DFT results

| Compound | Symmetry | Case | Method | Remark | Specific surface energy [J/m²] |
|---|---|---|---|---|---|
| TiTaSi4 | F222 | (110) surface, 8.3 Å film | PBEsol | - | 2.71 |
| ordered Sn0.5Ge0.25Si0.25O2(100) slab | Cmm2 | 9.6 Å film | rigid-ion Morse (force field) | - | 1.75 |
| ordered Zr0.5Hf0.5Si(010) slab | P2_1/m | 5.6 Å film | r2SCAN | doubtful: it includes the strain energy of another functional's geometry | 1.88 |
| TiAl (titanium monoaluminide) | P-3m1 | (10-10) slab, 7.7 Å film | LDA | doubtful: it includes the strain energy of another functional's geometry | 1.69 |